Simulation summary

Formula & Symmetry & Case & Functional & Remark & Result & lab value \\
\hline
Li8Ca2Cu19 & P-3m1, trigonal & - & r2SCAN+rVV10 & - & crystal density 5.36 g/cc; cohesion energy 3.30 eV atom⁻¹; D(EF) 0.335 per eV per atom & - \\
Mn2Ti2F15 & P21, monoclinic & - & r2SCAN+U+rVV10 & - & E_form -3.08 eV atom⁻¹ & - \\
Ba2CaH6 & Cmce, orthorhombic & - & r2SCAN+rVV10 & - & crystal density 3.18 g/cc; energy above the convex hull of competing phases 92 meV per atom; cohesion energy 2.88 eV atom⁻¹ & - \\
CrSn2O4(PO4)2 & P-1, triclinic & - & G0W0 with the Bethe-Salpeter equation (from r2SCAN) & - & calculated G0W0+BSE optical gap 2.98 eV; lowest G₀W₀-BSE excitation energy at Q = 0 2.99 eV; calculated Eb of the optical-gap exciton 2.08 eV & - \\
PtSO4 & C2/c, monoclinic & - & r2SCAN meta-GGA & - & G-modulus 12 GPa; E 32 GPa & - \\
SrLa12Sn2MoO24 & P-1, triclinic & - & r2SCAN meta-GGA & - & crystal density 5.93 g/cc; energy above the convex hull of competing phases 107 meV per atom; cohesion energy 6.46 eV atom⁻¹ & - \\
WC-type TaAs & - & - & r2SCAN meta-GGA & - & G-modulus 114 GPa; E 283 GPa & - \\
LiNiO2 & C2/m, monoclinic & neutral vacant oxygen site & r2SCAN+U & - & change in net spin moment caused by a single vacancy 2 Bohr magnetons & - \\
In2Ga13RhO24 & P1, triclinic & - & r2SCANh & - & E_form -1.98 eV atom⁻¹ & - \\
Sc10RuSn5N & Cm & - & r2SCAN meta-GGA & - & crystal density 5.36 g/cc; cohesion energy 4.83 eV atom⁻¹; D(EF) 0.386 per eV per atom & - \\
AgCuAuTaTe4 (001) & P-42m, tetragonal & - & r2SCAN+rVV10 & may be polar & γ_surf 0.52 J m-2 & - \\
Zn2Sn3Sb2O13 & P-1, triclinic & - & r2SCAN meta-GGA & - & crystal density 6.65 g/cc; energy above the convex hull of competing phases 36 meV per atom; cohesion energy 4.43 eV atom⁻¹ & - \\
beta-Y2Si2O7 & C2/m & - & r2SCAN meta-GGA & - & bulk elastic modulus 148 GPa & Y2Si2O7 (γ, P21/c): bulk modulus = 112 GPa (ceramic) \\
Ta5SeS & I4mm, tetragonal & - & r2SCAN+rVV10 & - & crystal density 13.54 g/cc; cohesion energy 7.31 eV atom⁻¹; D(EF) 0.525 per eV per atom & - \\
Ga7P7H3Cl3 & Cm, monoclinic & - & HSE06 hybrid DFT & - & calculated electronic band gap 2.77 eV & - \\
TaCoIr2 & P4/mmm & - & r2SCAN meta-GGA & - & calculated electronic band gap 0.00 eV & - \\
AgInGeS4 (010) & Pnma, orthorhombic & - & r2SCAN meta-GGA & perhaps lowered by a distortion & γ_surf 0.33 J m-2 & - \\
Sr12GdBi11Cu12S36 & Pm & (11-1) surface & r2SCAN meta-GGA & perhaps lowered by a distortion & γ_surf 0.47 J m-2 & - \\
WTeSe & P21/m & - & r2SCAN+rVV10 & - & V/N 23.9 Å3/atom & - \\
YScO2 & R-3m, rhombohedral & - & r2SCAN meta-GGA & - & E_form -3.16 eV atom⁻¹ & - \\
Li4BaCa2Si2N6 & C2/m, monoclinic & - & HSE06 hybrid DFT & - & calculated minimum direct energy gap 3.28 eV; calculated band gap in the presence of spin-orbit coupling 3.20 eV & - \\
Ni3Ta7O20 & Cmmm, orthorhombic & - & r2SCAN meta-GGA & - & crystal density 8.61 g/cc; energy above the convex hull of competing phases 31 meV per atom; cohesion energy 6.93 eV atom⁻¹; D(EF) 0.15 per eV per atom & - \\
RaLu2Se4 & Pnma, orthorhombic & - & the study of doping limits (r2SCAN, against HSE06's band edges) & - & p-type doping limit above the VBM -0.54 eV; n-type Fermi-level pinning position below the conduction band edge -0.96 eV; max(n-type doping limit below CBM, p-type doping limit above VBM) -0.54 eV & - \\
ZnSnN2 & P-4m2 & - & r2SCAN meta-GGA & - & E_form -0.08 eV atom⁻¹ & - \\